harmonic transition-state theory on optB88-vdW//rev-vdW-DF2 gives the elementary step SiH4* → SiH3* + H* on the Si termination of Mo3Si(110) at 17.7 nm⁻² F precoverage (simulation cell of 1.35 nm² in the surface plane) (remark: the same calculation in rev-vdW-DF2 missed its lab check on clean surfaces' barriers; the surface itself rearranges; it may split as it lands; the barrier may be too high, as the path starts above the reactants' lowest state; the layer rearranges into a higher form than its reference, and a lower one may exist) a log10 of the forward rate constant in s⁻¹ (200 °C) of -14.3, a log10 of the forward rate constant in s⁻¹ (300 °C) of -10.0 and a log10 of the forward rate constant in s⁻¹ (400 °C) of -7.1. harmonic transition-state theory on RPBE//rev-vdW-DF2 predicts that the reaction Co(acac)2* → Co(acac)* + acac* on Co/Si-terminated CoSi2(110) (acac: acetylacetonate) has a log10 of the forward rate constant in s⁻¹ (200 °C) of 11.1, a log10 of the forward rate constant in s⁻¹ (300 °C) of 11.5, a log10 of the forward rate constant in s⁻¹ (400 °C) of 11.8, a log10 of the backward rate constant in s⁻¹ (300 °C, per site at unit coverages) of -1.8 and a log10 of the reaction probability per collision from the gas (300 °C) of -8.0. harmonic transition-state theory on r²SCAN+rVV10//rev-vdW-DF2 gives the dissociation of adsorbed CH3CHCHC into adsorbed CH3CCHC and H on Rh(100) (remark: the same calculation in rev-vdW-DF2 missed its lab check on barriers) a log10 of the forward rate constant in s⁻¹ (200 °C) of 6.3, a log10 of the forward rate constant in s⁻¹ (300 °C) of 7.5, a log10 of the forward rate constant in s⁻¹ (400 °C) of 8.3 and a log10 of the backward rate constant in s⁻¹ (300 °C, per site at unit coverages) of 6.3. harmonic transition-state theory on RPBE//rev-vdW-DF2 gives the reaction Ni(iPr-dad)2* → Ni(CH3CH(CH3)NCHCHNC(CH3)CH3)(iPr-dad)* + H* on Al/Ni-terminated NiAl(110) precovered with 0.6 iPr-dad per nm² (1.64 nm² cell, iPr-dad: 1,4-diisopropyl-1,4-diazabutadiene) (remark: may be too fast, as any rise to the separated fragments isn't counted; the reactant is unbound in this method, so this means little) a log10 of the forward rate constant in s⁻¹ (200 °C) of -2.5, a log10 of the forward rate constant in s⁻¹ (300 °C) of 0.0 and a log10 of the forward rate constant in s⁻¹ (400 °C) of 1.8. harmonic transition-state theory on rev-vdW-DF2 gives the reaction Ti(CH3CH(CH3)O)* → Ti(CH3C(CH3)O)* + H* on Si/Ti-terminated C54-TiSi2(131) (axes a < b < c) (remark: this method missed its lab check on barriers) a log10 of the forward rate constant in s⁻¹ (200 °C) of 4.1, a log10 of the forward rate constant in s⁻¹ (300 °C) of 5.6, a log10 of the forward rate constant in s⁻¹ (400 °C) of 6.7 and a log10 of the backward rate constant in s⁻¹ (300 °C, per site at unit coverages) of 7.7. harmonic transition-state theory on rev-vdW-DF2 gives the reaction Ru(C2H5)Cp(CO)2* + O* → Ru(C2H5)Cp(CO)* + CO2* on Ru(0001) precovered with 7.5 O per nm² (1.59 nm² cell) (remark: this method missed its lab check on clean surfaces' barriers; an adsorbed state may be short-lived; the barrier may be far too high, as the path may not begin at the reactant's lowest pose; the barrier may be too low, as DFT didn't follow the whole path; may be too fast, as any rise to the separated fragments isn't counted) a log10 of the forward rate constant in s⁻¹ (200 °C, per site at unit coverages) of -8.1, a log10 of the forward rate constant in s⁻¹ (300 °C, per site at unit coverages) of -4.4 and a log10 of the forward rate constant in s⁻¹ (400 °C, per site at unit coverages) of -1.8. harmonic transition-state theory on rev-vdW-DF2 predicts that the reaction SiBr2Cl* → SiBrCl* + Br* on Si-terminated HfSi(210) (axes b < c < a) (remark: this method missed its lab check on barriers) has a log10 of the forward rate constant in s⁻¹ (200 °C) of 12.0, a log10 of the forward rate constant in s⁻¹ (300 °C) of 12.1, a log10 of the forward rate constant in s⁻¹ (400 °C) of 12.2 and a log10 of the backward rate constant in s⁻¹ (300 °C, per site at unit coverages) of 8.9. harmonic transition-state theory on RPBE//rev-vdW-DF2 gives the reaction AlH3(N(CH3)3)* → AlH2(N(CH3)3)* + H* on Al/Co-terminated CoAl(110) precovered with 6.6 CO per nm² (simulation cell of 0.91 nm² in the surface plane) (remark: the saddle has no imaginary mode on a rigid slab; may be too fast, as any rise to the separated fragments isn't counted) a log10 of the forward rate constant in s⁻¹ (200 °C) of 2.5, a log10 of the forward rate constant in s⁻¹ (300 °C) of 4.3, a log10 of the forward rate constant in s⁻¹ (400 °C) of 5.5 and a log10 of the reaction probability per collision from the gas (300 °C, if the layer doesn't block it) of -2.1. harmonic transition-state theory on r²SCAN+rVV10//rev-vdW-DF2 gives the reaction AlH(N(CH3)2)2* → Al(N(CH3)2)2* + H* on Al-terminated Ni2Al3(10-11) (remark: the same calculation in rev-vdW-DF2 missed its lab check on barriers) a log10 of the forward rate constant in s⁻¹ (200 °C) of 3.1, a log10 of the forward rate constant in s⁻¹ (300 °C) of 5.0, a log10 of the forward rate constant in s⁻¹ (400 °C) of 6.2, a log10 of the backward rate constant in s⁻¹ (300 °C, per site at unit coverages) of 7.2 and a log10 of the reaction probability per collision from the gas (300 °C) of 0.0. harmonic transition-state theory on r²SCAN+rVV10//rev-vdW-DF2 predicts that the dissociation of adsorbed MoOBr4 into adsorbed MoBr4 and O on Mo/Si-terminated tetragonal MoSi2(110) (remark: the same calculation in rev-vdW-DF2 missed its lab check on barriers) has a log10 of the forward rate constant in s⁻¹ (200 °C) of 6.9, a log10 of the forward rate constant in s⁻¹ (300 °C) of 7.9, a log10 of the forward rate constant in s⁻¹ (400 °C) of 8.7, a log10 of the backward rate constant in s⁻¹ (300 °C, per site at unit coverages) of -0.6 and a log10 of the reaction probability per collision from the gas (300 °C) of 0.0. harmonic transition-state theory on r²SCAN+rVV10//rev-vdW-DF2 gives the reaction Al(C2H5)3* → Al(C2H5)2* + C2H5* on Al-terminated γ-TiAl(110) precovered with 3.7 N(CH3)2 per nm² (simulation cell of 1.37 nm² in the surface plane) (remark: the same calculation in rev-vdW-DF2 missed its lab check on clean surfaces' barriers; it may split as it lands; the barrier may be far too high, as the path may not begin at the reactant's lowest pose; the layer rearranges into a higher form than its reference, and a lower one may exist; getting through the layer probably has a higher barrier; the slab's lower magnetic state isn't used; may be too fast, as any rise to the separated fragments isn't counted) a log10 of the forward rate constant in s⁻¹ (200 °C) of 3.2, a log10 of the forward rate constant in s⁻¹ (300 °C) of 4.6 and a log10 of the forward rate constant in s⁻¹ (400 °C) of 5.5. harmonic transition-state theory on r²SCAN+rVV10//rev-vdW-DF2 gives the reaction Ir(MeCp)(cod)* + O* → Ir(cyclo[C(CH2)CHCHCHCH])(cod)* + OH* on Ir(211) precovered with 7.7 O per nm² (1.82 nm² cell, cod: 1,5-cyclooctadiene) (remark: the same calculation in rev-vdW-DF2 missed its lab check on clean surfaces' barriers; an adsorbed state may be short-lived; may be too fast, as any rise to the separated fragments isn't counted) a log10 of the forward rate constant in s⁻¹ (200 °C, per site at unit coverages) of 0.6, a log10 of the forward rate constant in s⁻¹ (300 °C, per site at unit coverages) of 2.8 and a log10 of the forward rate constant in s⁻¹ (400 °C, per site at unit coverages) of 4.3. harmonic transition-state theory on r²SCAN+rVV10//rev-vdW-DF2 predicts that the bond-breaking step that turns adsorbed SiH4 into adsorbed SiH3 plus hydrogen adatom on Si/Ti-terminated Ti5Si3(0001) (remark: the same calculation in rev-vdW-DF2 missed its lab check on barriers; run without spin, with rev-vdW-DF2's change with spin added; the program warned about an electronic state; it probably has a faster way to split) has a log10 of the forward rate constant in s⁻¹ (200 °C) of 8.3, a log10 of the forward rate constant in s⁻¹ (300 °C) of 9.2, a log10 of the forward rate constant in s⁻¹ (400 °C) of 9.8, a log10 of the backward rate constant in s⁻¹ (300 °C, per site at unit coverages) of -0.4 and a log10 of the reaction probability per collision from the gas (300 °C) of 0.0. harmonic transition-state theory on r²SCAN+rVV10//rev-vdW-DF2 gives the reaction Ru(tmm)(CO)3* → Ru(CH2C(CH)CH2)(CO)3* + H* on Al-terminated RuAl(100) precovered with 5.0 C2H5 per nm² (1.61 nm² cell, tmm: trimethylenemethane) (remark: the same calculation in rev-vdW-DF2 missed its lab check on clean surfaces' barriers; may be too fast, as any rise to the separated fragments isn't counted) a log10 of the forward rate constant in s⁻¹ (200 °C) of -12.6, a log10 of the forward rate constant in s⁻¹ (300 °C) of -8.4, a log10 of the forward rate constant in s⁻¹ (400 °C) of -5.4 and a log10 of the reaction probability per collision from the gas (300 °C, if the layer doesn't block it) of -22.1. harmonic transition-state theory on r²SCAN+rVV10//rev-vdW-DF2 gives the reaction Ni(CH2CHCH2)(Cp)* → Ni(CH2CCH2)(Cp)* + H* on Si-terminated NiSi2(111) precovered with 5.2 CH3 per nm² (simulation cell of 1.15 nm² in the surface plane) (remark: the same calculation in rev-vdW-DF2 missed its lab check on clean surfaces' barriers; DFT didn't follow the whole path; may be too fast, as any rise to the separated fragments isn't counted) a log10 of the forward rate constant in s⁻¹ (200 °C) of -4.8, a log10 of the forward rate constant in s⁻¹ (300 °C) of -1.6, a log10 of the forward rate constant in s⁻¹ (400 °C) of 0.7 and a log10 of the reaction probability per collision from the gas (300 °C, if the layer doesn't block it) of -13.2. harmonic transition-state theory on rev-vdW-DF2 gives the reaction Mo(NH)(PF3)2* → Mo(NH)(PF3)* + PF3* on Mo/N-terminated β-Mo2N(001) (remark: this method missed its lab check on barriers; only an estimate, as no saddle converged) a log10 of the forward rate constant in s⁻¹ (200 °C) of 8.4, a log10 of the forward rate constant in s⁻¹ (300 °C) of 9.2, a log10 of the forward rate constant in s⁻¹ (400 °C) of 9.7 and a log10 of the backward rate constant in s⁻¹ (300 °C, per site at unit coverages) of 8.6. harmonic transition-state theory on r²SCAN+rVV10//rev-vdW-DF2 predicts that the reaction SiH2Cl2* → SiHCl2* + H* on Si-terminated IrSi(011) (axes b < a < c) precovered with 19.1 Ir per nm² (simulation cell of 1.57 nm² in the surface plane) (remark: the same calculation in rev-vdW-DF2 missed its lab check on clean surfaces' barriers; the surface itself rearranges; it may split as it lands; the saddle is mainly another motion than the bond's breaking) has a log10 of the forward rate constant in s⁻¹ (200 °C) of 11.6, a log10 of the forward rate constant in s⁻¹ (300 °C) of 11.7 and a log10 of the forward rate constant in s⁻¹ (400 °C) of 11.8. harmonic transition-state theory on r²SCAN+rVV10//rev-vdW-DF2 gives cyclo[CCHCH2CHCHCHCHCH]* → cyclo[CCCH2CHCHCHCHCH]* + H* on Al/Cu-terminated θ-CuAl2(101) (remark: the same calculation in rev-vdW-DF2 missed its lab check on barriers) a log10 of the forward rate constant in s⁻¹ (200 °C) of 1.9, a log10 of the forward rate constant in s⁻¹ (300 °C) of 3.9, a log10 of the forward rate constant in s⁻¹ (400 °C) of 5.3 and a log10 of the backward rate constant in s⁻¹ (300 °C, per site at unit coverages) of 3.4. harmonic transition-state theory on r²SCAN+rVV10//rev-vdW-DF2 predicts that the reaction Zr(CH3CH(CH2)CH3)CpCl2* → Zr(CH3C(CH2)CH3)CpCl2* + H* on Al-terminated D023-ZrAl3(110) (remark: the same calculation in rev-vdW-DF2 missed its lab check on barriers; the barrier may be too low, as DFT didn't follow the whole path) has a log10 of the forward rate constant in s⁻¹ (200 °C) of 8.4, a log10 of the forward rate constant in s⁻¹ (300 °C) of 9.2 and a log10 of the forward rate constant in s⁻¹ (400 °C) of 9.8. harmonic transition-state theory on RPBE//rev-vdW-DF2 predicts that the reaction Si3H8* → SiH3SiHSiH3* + H* on Si-terminated PtSi(011) (axes b < a < c) precovered with 3.8 CH2CHCH2 per nm² (simulation cell of 1.58 nm² in the surface plane) (remark: the reactant is unbound in this method, so this means little) has a log10 of the forward rate constant in s⁻¹ (200 °C) of -10.9, a log10 of the forward rate constant in s⁻¹ (300 °C) of -7.1 and a log10 of the forward rate constant in s⁻¹ (400 °C) of -4.4. harmonic transition-state theory on optB88-vdW//rev-vdW-DF2 gives the surface reaction ScCl3(ads) → ScCl2(ads) + Cl(ads) on Al/Sc-terminated Al3Sc(111) initially covered with CH3CH(CH2)CH3 at 3.4 per nm² (simulation cell of 1.16 nm² in the surface plane) (remark: the same calculation in rev-vdW-DF2 missed its lab check on clean surfaces' barriers; the layer rearranges into a higher form than its reference, and a lower one may exist; the saddle has no imaginary mode on a rigid slab; may be too fast, as any rise to the separated fragments isn't counted) a log10 of the forward rate constant in s⁻¹ (200 °C) of 7.5, a log10 of the forward rate constant in s⁻¹ (300 °C) of 8.4 and a log10 of the forward rate constant in s⁻¹ (400 °C) of 9.0. harmonic transition-state theory on RPBE//rev-vdW-DF2 gives cyclo[CCH2CH2CHCCHCH2CH]* + * → cyclo[CCHCH2CHCCHCH2CH]* + H* over Pt(111) a log10 of the forward rate constant in s⁻¹ (200 °C) of 4.4, a log10 of the forward rate constant in s⁻¹ (300 °C) of 5.9, a log10 of the forward rate constant in s⁻¹ (400 °C) of 7.0 and a log10 of the backward rate constant in s⁻¹ (300 °C, per site at unit coverages) of 5.4. harmonic transition-state theory on optB88-vdW//rev-vdW-DF2 predicts that the reaction NiCp(NO)* → Ni(cyclo[CCHCHCHCH])(NO)* + H* on Ni-terminated δ-Ni2Si(100) (axes b < a < c) precovered with 2.9 N(CH3)2 per nm² (simulation cell of 1.05 nm² in the surface plane) (remark: the same calculation in rev-vdW-DF2 missed its lab check on clean surfaces' barriers; the layer rearranges into a higher form than its reference, and a lower one may exist; an adsorbate's ring lies on the surface, and has nearly left its metal; the surface itself rearranges; may be too fast, as any rise to the separated fragments isn't counted) has a log10 of the forward rate constant in s⁻¹ (200 °C) of 4.8, a log10 of the forward rate constant in s⁻¹ (300 °C) of 6.5 and a log10 of the forward rate constant in s⁻¹ (400 °C) of 7.7. harmonic transition-state theory on r²SCAN+rVV10//rev-vdW-DF2 gives SiCl2N(CH3)2* → SiClN(CH3)2* + Cl* on the Sc/Si-terminated ScSi(010) surface (lattice constants c < a < b) (remark: the same calculation in rev-vdW-DF2 missed its lab check on barriers; the saddle has no imaginary mode on a rigid slab) a log10 of the forward rate constant in s⁻¹ (200 °C) of 12.3, a log10 of the forward rate constant in s⁻¹ (300 °C) of 12.3, a log10 of the forward rate constant in s⁻¹ (400 °C) of 12.3 and a log10 of the backward rate constant in s⁻¹ (300 °C, per site at unit coverages) of 6.5.